ScGeBiTe4 (No. 160)
functional: LDA
theoretical VBM–CBM gap: 0.4 eV

ReSTe (F-43m)
functional: BLYP
remark: doubtful: the gap is so narrow that the bands may be crossed or inverted
theoretical VBM–CBM gap: 0.0 eV

Hf2CuAl3 (No. 8), (010) face, 6.4 Å thin film
functional: PBEsol
theoretical VBM–CBM gap: 0.0 eV

stannite Cu2CdSnS4
functional: HSE06
theoretical VBM–CBM gap: 0.9 eV
observed: band gap 1.4 eV (tetragonal)